{"formula": "an O vacancy with added S near the interface of amorphous HfO2 on amorphous In2O3", "case": "2.0 Å into the amorphous HfO2 from interface 1", "xc": "TASK", "remark": "one site in one model; one charge is only metastable; includes a wider rearrangement of the stack; the same calculation in HSE06 missed its lab check", "transition level above valence band of amorphous In2O3 (+2/+1) [eV]": 2.61}